Computed values

Q: What does r2SCAN give for NiAuSn [F-43m]?
A: The R(450 nm) is 59 %, the R(550 nm) is 57 %, the R(633 nm) is 59 % and the R(650 nm) is 61 %.